Computed values

HSE gives Mg on Hf's site in HfZrO4 (space group P-1) (an ordered alloy) (remark: the host's gap may be too narrow) a (0/2-) CTL above the VBM of 1.34 eV and a (0/2-) CTL below the CBM of 4.11 eV.